Task: estimate the r²SCAN+rVV10 with HSE06 band edges result for the Cl_O defect in C11H10O3 (P21) (2a (0.13, 0.5, 0.02)).
Answer: donor level (+/0) above E_v 0.40 eV, donor level (+/0) below E_c 2.25 eV, acceptor level (0/−) above E_v 2.52 eV and acceptor level (0/−) below E_c 0.13 eV

Task: estimate the HSE result for a Zn_Al-V_Al pair in α-Al2O3 (remark: Zn_Al–v_Al can rearrange into a lower defect).
Answer: magnetic moment (q = -2) 2 μB and magnetic moment (q = -3) 1 μB